- AgRb5O2Te (space group P4/mmm): HISS (remark: without LO-TO splitting) highest Γ-point phonon frequency 532 cm-1
- GaAgRhCa2 (space group Imm2), lattice parameters set to Ca2RhCuGa values: HISS near-Fermi-level density of states (DOS, window half-width ≈ 0.2 eV) 0.330 states/eV per atom
- CaO2 (space group Cmcm): r2SCAN0 cell volume per atom 13.9 Å3/atom
- AlGa5Sb4As2 (space group P3m1): MACE-MPA-0 (machine-learned potential) lowest ω_opt(Γ) (< 0 if imaginary) 18.43 cm-1
- Tl2Y2SSe3 (space group P3m1): r2SCAN CBM effective mass 0.45 m_0
- SnGe4SSe4 (space group R3m), [0001] axis strained uniaxially by -3%: SG4 (remark: doubtful: it relaxed to a cell whose proportions differ from the given one's by over 8%) cell volume per atom 21.5 Å3/atom
- GaIn3Li4 (space group P4/mmm): HSE06 calculated band gap 0.00 eV
- Zn4Au4Y2CaSr (space group C2/m), (001)-plane biaxial strain: +1.2%: vdW-DF-cx (remark: doubtful: the average over energy may be far from the value at the Fermi level itself, and can even change the other way) near-Fermi-level density of states (DOS, window half-width ≈ 0.4 eV) 0.614 states/eV per atom
- SnAlBaH (space group P3m1): r2SCAN+D3(BJ) cell volume per atom 24.2 Å3/atom
- AlBN2 (space group Pmn21), (100)-plane biaxial strain: +3%: DD-RSH-CAM calculated direct gap E_g,dir 6.783 eV
- IrAuS2 (space group R-3m): PET-OMat-S (machine-learned potential) cell volume per atom 19.6 Å3/atom
- Al3Co2Ag (space group P4/mmm): r2SCAN theoretical density 6.589 g/cc, average nearest-neighbor distance 2.499 Å, unit cell dimension a 2.811 Å, lattice constant c 9.782 Å, Ag-site bond length averaged over the 8 nearest neighbours 2.829 Å
- RhPtSi (space group F-43m): TM formation enthalpy -0.80 eV atom⁻¹
- Ba6SSe3Te2 (space group C2/m): GW (G0W0@HSE06) calculated band gap 2.95 eV
- NbTa3CN3 (space group Pm): PBEsol bulk elastic modulus 341 GPa
- Bi2GeS (space group I-42d): r2SCAN (remark: without LO-TO splitting) highest Γ-point phonon frequency 196 cm-1
- ZrSe (space group P4/nmm), lattice parameters set to ZrS values: r2SCAN near-Fermi-level density of states (DOS, window half-width ≈ 0.2 eV) 0.619 states/eV per atom
- Fe3GeAl2 (space group P4/mmm): HSE03 (remark: doubtful: the cell isn't fully relaxed) near-Fermi-level density of states (DOS, window half-width ≈ 0.2 eV) 0.450 states/eV per atom, DOS spin polarization near E_F -54.18 %, largest on-site spin moment 2.762 Bohr magnetons
- Be2KCsBr6 (space group Cm): PBEsol (remark: without LO-TO splitting) highest Γ-point phonon frequency 543 cm-1
- SnGeS4 (space group Cmmm): r2SCAN (remark: without LO-TO splitting) highest Γ-point phonon frequency 380 cm-1
- Al2GaPdIr2Ti3 (space group Amm2): SevenNet-l3i5 (machine-learned potential) lowest ω_opt(Γ) (< 0 if imaginary) 65.79 cm-1
- Cr2HfN (space group P4/nmm), lattice parameters set to HfV2N values: MACE-MPA-0 (machine-learned potential) lowest ω_opt(Γ) (< 0 if imaginary) 88.59 cm-1
- ZnFr2F5 (space group P4/mmm), [110] axis strained uniaxially by -1%: r2SCAN lowest ω_opt(Γ) (< 0 if imaginary) 43.73 cm-1
- Sr2HfS4 (space group Pbam), +0.5% uniaxial strain along [010]: HSE06 calculated direct gap E_g,dir 2.445 eV